Computed values

## tetragonal AlEuLi$_{2}$O$_{4}$ in I-42m
r2SCAN results
ρ: 5.09 g/cc
energy relative to competing phases: 55 meV/atom
cohesive energy E$_{c}$: 5.32 eV/atom